At the r2SCAN + T-matrix and Boltzmann transport level, a P interstitial defect (Pᵢ) in AlN (1×10²⁰ cm⁻³ of defects in the -1 charge state, neglecting phonon-carrier scattering) (remark: this method missed its lab check on dopants that give free carriers; the defect's scattering is probably a little low) shows a lattice thermal conductivity at 300 K (perpendicular to c) of 84.8 W/(m K) and a lattice thermal conductivity at 300 K (along c) of 93.5 W/(m K).

According to HSE06 (partly with r2SCAN force constants) + T-matrix and Boltzmann transport, C-site O (O_C) in 4H-SiC (4H structure, h site of the C sublattice, defect charge +2, 1 × 10^20 defects per cm³, scattering by free carriers omitted, mean over directions) (remark: the same calculation in r2SCAN missed its lab check on dopants that give free carriers) has a lattice thermal conductivity at 300 K (with only the defect's mass change) of 467 W/(m K).

At the r2SCAN + T-matrix and Boltzmann transport level, a vacancy on O's site in ZnInGaO4 in R3m (ordered model, (3 Ga + 1 Zn)-coordinated O site, neutral, 1e20 defects/cm³, averaged over directions) (remark: this method missed its lab check; the real, disordered material conducts heat much less well; a lower structure may have been missed; this charge state may not be the stable one) shows a lattice thermal conductivity at 300 K (free paths limited by boundaries to 20 nm) of 5.03 W/(m K), a lattice thermal conductivity at 300 K (free paths limited by boundaries to 100 nm) of 8.63 W/(m K) and a lattice thermal conductivity at 300 K (free paths limited by boundaries to 1000 nm) of 14.6 W/(m K).

According to HSE06 (partly with r2SCAN force constants) + T-matrix and Boltzmann transport, As-site F (F_As) in c-BAs (1E20 defects/cm3, defect charge -1 e, 1 unpaired e⁻, F relaxed away from the ideal site, free-carrier scattering not included) (remark: the same calculation in r2SCAN missed its lab check on dopants that give free carriers; leaves out scattering by the defect's spin or reorientation) has a lattice thermal conductivity at 300 K (free paths limited by boundaries to 20 nm) of 16.2 W/(m K), a lattice thermal conductivity at 300 K (free paths limited by boundaries to 100 nm) of 35.1 W/(m K) and a lattice thermal conductivity at 300 K (free paths limited by boundaries to 1000 nm) of 58.5 W/(m K).